gaseous Si(iPr)F2, name: difluoro(isopropyl)silicon / G0W0@ωB97X-D3(BJ)//ωB97X-D3(BJ) (remark: not checked against measurements) / ionization energy of occupied level 19, counted from the highest, degenerate levels grouped 22.8 eV / ionization energy of occupied level 20, counted from the highest, degenerate levels grouped 25.4 eV / ionization energy of occupied level 21, counted from the highest, degenerate levels grouped 37.0 eV / ionization energy of occupied level 22, counted from the highest, degenerate levels grouped 37.5 eV
adsorbed AlH₂ on Al-terminated Al₃Ta(110) carrying 17.9 pre-adsorbed Ta per nm², in-plane cell area 1.4 nm² / RPBE//rev-vdW-DF2 (remark: the same calculation in rev-vdW-DF2 missed its lab check on clean surfaces; an adsorbed state may be short-lived) / formation energy referenced to solid aluminum and H₂ gas -1.92 eV / weakening of adsorption relative to the clean surface (positive if weaker) -1.98 eV
gas-phase ligand exchange MoO2(acac)2 + SiH(CH3)3 → MoH(O)2(acac) + Si(CH3)3(OC(CH3)(CHC(CH3)(O))), acac: acetylacetonate / ωB97M-V//ωB97X-D3(BJ) (remark: not checked against measurements; part of the path wasn't followed, so the barrier may be higher) / ΔH‡(298 K) relative to separated reactants on the singlet surface 128.7 kJ/mol
clean β-Ga₂O₃(010) surface, band of the umbrella of CH3 bonded to N (mixed with the antisymmetric deformation of CH3 bonded to Si; 2 modes per cell) at the reacting site after the step SiMe3(NMe2) → SiMe3* + NMe2*, in-plane cell area of 1.4 nm² / r2SCAN+rVV10 (remark: such values missed their lab check in r2SCAN+rVV10; the product may have lower forms) / intensity-weighted band centre (harmonic) 1459 cm⁻¹
wurtzite ZnO in P63mc, Cr on Zn's site, charge +1, spin 3/2, about Cs symmetry, nucleus: Cr with 4 O at 1.88 to 1.92 Å, part of the defect and with the most spin / r2SCAN on HSE06 geometries (remark: not checked against measurements) / ⁵³Cr quadrupolar coupling constant CQ -22.7 MHz
monoclinic HfO₂, scandium-niobium pair (Sc_Hf–Nb_Hf), charge -1, spin 1/2, about C1 symmetry, nucleus: Hf with 7 O at 2.05 to 2.26 Å, 3.29 Å from the atom with the most spin / HSE06 (remark: hardly checked against measurements for such a metal; the isotropic part lacks core polarization) / Hf-177 isotropic HFCC 7.99 MHz / ¹⁷⁷Hf anisotropic hyperfine parameter b (A∥ = a + 2b) 0.30 MHz
TiTaN₂ in I4₁/amd, one O atom captured by the Ta monovacancy, O surrounded by 1 Ti + 2 Ta + 3 N, with one Ti atom shifted off its own site onto an Ta site / r²SCAN (remark: the real crystal is probably full of vacancies, unlike this ideal one) / O vibrational energy ħω (lowest of three modes, frozen host lattice) 65 meV / ħω_2 of O in the frozen host (ω1 ≤ ω2 ≤ ω3) 83 meV / highest of the three localised-mode energies of oxygen (frozen host) 85 meV
MgZn7Se8 in F-43m, Re on Zn's site, an ordered alloy, on the 4b site with 4 Se neighbours at a mean 2.47 Å / DD-RSH-CAM (remark: spin-orbit coupling matters here, and is left out; less sure for a partly filled d or f shell; a charge may not be stable) / (3+/2+) defect level above the top of the valence band 0.27 eV / (3+/2+) defect level below the bottom of the conduction band 2.93 eV